Compound & Case & Theory & Remark & log10 of the net rate per site in s⁻¹ at 150 °C, ignoring competing reactions & log10 of the net rate per site in s⁻¹ at 250 °C, ignoring competing reactions & log10 of the net rate per site in s⁻¹ at 350 °C, ignoring competing reactions \\
\hline
amorphous SiO2 film surface with an areal OH density of 4.1/nm² & reaction [C2H2N3]* + Ru(tmm)(CO)3 → [C2H2N3]Ru(tmm)(CO)2* + CO (Ru(tmm)(CO)3 = tricarbonyl(trimethylenemethane)ruthenium) at a full inhibitor layer of 1,2,4-triazole (bound by triazole + OH* → C2H2N3* + H2O; 3.4 per nm²), less one molecule per cell,, surface cell area 1.45 nm², p = 10 Pa & transition-state theory on ωB97M-V//r2SCAN+rVV10 & not checked against measurements; from a constrained structure, not a true saddle; one patch of a glass that a learned potential made; the slab has a lower form; with estimated vibrations & -17.6 & -14.4 & -12.2 \\
amorphous Si3N4 with 4.3×10¹⁴ cm⁻² NH2 and 4.3×10¹⁴ cm⁻² NH & reaction [C5H9O2]* + Mo(CO)6 → [C5H9O2]Mo(CO)5* + CO at a full inhibitor layer of pivalic acid (bound by tBuCOOH + NH2* → C5H9O2* + NH3; 3.4 per nm²), surface cell area 1.16 nm², p = 10 Pa & transition-state theory on ωB97M-V//r2SCAN+rVV10 & not checked against measurements; from a constrained structure, not a true saddle; its edge-sharing tetrahedra may be unusually reactive; one patch of a glass that a learned potential made; the slab has a lower form; with estimated vibrations & -14.7 & -12.0 & -10.1 \\